MgSnPBi [I212121, no. 24] was studied in DFT (LDA) (remark: doubtful: it includes the strain energy of another functional's geometry), where its E_form equals -0.1 eV atom⁻¹.
Within WC, BaLaZnNbO6 [P1] (remark: doubtful: it includes the strain energy of another functional's geometry) is found to have an E_form of -2.9 eV atom⁻¹.
NiLaLiSi [F-43m, no. 216] was studied in DFT-HSE06, where its E_form equals -0.5 eV atom⁻¹.
Within DFT (LDA), Sc2HfIn [P4/mmm] is found to have an E_form of -0.3 eV atom⁻¹.
Sc2O2Se [Immm, no. 71] was studied in MACE-MPA-0 (machine-learned potential), where its E_form equals -3.0 eV atom⁻¹.
Cd2Al2Te4Se [P-3m1] was studied in rev-vdW-DF2, where its E_form equals -0.4 eV atom⁻¹.
Within r2SCAN+rVV10, Pb3Zn2S5 [R3m] is found to have an E_form of -0.7 eV atom⁻¹.
Within DFT (LDA), CrFe2Ni9 [P4/mmm] (remark: doubtful: it includes the strain energy of another functional's geometry) is found to have an E_form of 0.0 eV atom⁻¹.
Within DFT-PBEsol, W7Ta [Immm, no. 71] is found to have an E_form of -0.1 eV atom⁻¹.
GaAgPdBa [R3m, no. 160] was studied in DFT-PBEsol, where its E_form equals -0.5 eV atom⁻¹.
Within WC, MoMg3N3 [Cmcm, no. 63] (remark: doubtful: it includes the strain energy of another functional's geometry) is found to have an E_form of -0.8 eV atom⁻¹.
Within WC, Au2Hf [I4/mmm, no. 139] is found to have an E_form of -0.6 eV atom⁻¹.
Cs3SbBr6 [Fm-3m] was studied in DFT-r2SCAN, where its E_form equals -1.6 eV atom⁻¹.
SnSi5C3Ge3 [P3m1, no. 156] was studied in DFT-PBEsol, where its E_form equals 0.2 eV atom⁻¹.
Al3ZnNi4La2 [P-4m2, no. 115] was studied in MACE-MPA-0 (machine-learned potential), where its E_form equals -0.5 eV atom⁻¹.
Within DFT-r2SCAN, In2CuNi2Pd [Cmmm, no. 65] is found to have an E_form of 0.0 eV atom⁻¹.
Within DFT-r2SCAN, Ga8P4As3Sb [P3m1, no. 156] is found to have an E_form of -0.4 eV atom⁻¹.
AlInO3 [R3c, no. 161] was studied in DFT-PBEsol, where its E_form equals -2.4 eV atom⁻¹.
ZnYIn [P-62m, no. 189] was studied in mBEEF (remark: doubtful: it includes the strain energy of another functional's geometry), where its E_form equals -0.6 eV atom⁻¹.
AlHg2LiSe4 [I-4, no. 82] was studied in DFT-HSE06, where its E_form equals -0.8 eV atom⁻¹.
Within DFT-HSE06, Mg5Be2S4Se3 [R3m, no. 160] (remark: doubtful: it includes the strain energy of another functional's geometry) is found to have an E_form of -1.3 eV atom⁻¹.
Within DFT-r2SCAN, AgSc2 [I4/mmm, no. 139] is found to have an E_form of -0.1 eV atom⁻¹.
Within PET-OMat-S (machine-learned potential), Ni2AgIn2 [P3m1] is found to have an E_form of -0.1 eV atom⁻¹.
Within DFT-PBEsol, Al4CdSb4Te [R3m, no. 160] is found to have an E_form of -0.2 eV atom⁻¹.
Within PET-OMat-S (machine-learned potential), Ga5N2As3 [R3m, no. 160] is found to have an E_form of -0.1 eV atom⁻¹.
Within OFR2, Ga3NP2 [P3m1, no. 156] is found to have an E_form of -0.3 eV atom⁻¹.
NbTiBa2O6 [P4/mmm, no. 123] was studied in AM05, where its E_form equals -3.1 eV atom⁻¹.
Within PET-OMAD-S (machine-learned potential), Ta5Zr2 [I4/mmm] is found to have an E_form of 0.0 eV atom⁻¹.
Within SOGGA, Co2TaY2 [Immm, no. 71] is found to have an E_form of -0.1 eV atom⁻¹.
AgNiB2Cl8 [P-3m1, no. 164] was studied in DFT-r2SCAN, where its E_form equals -0.7 eV atom⁻¹.
Within PET-MAD-S 1.6+D3(BJ) (machine-learned potential), CuCsSe [Cmcm, no. 63] is found to have an E_form of -0.8 eV atom⁻¹.
BaLaFeRuO6 [P-42c] was studied in DFT-PBEsol (remark: doubtful), where its E_form equals -2.2 eV atom⁻¹.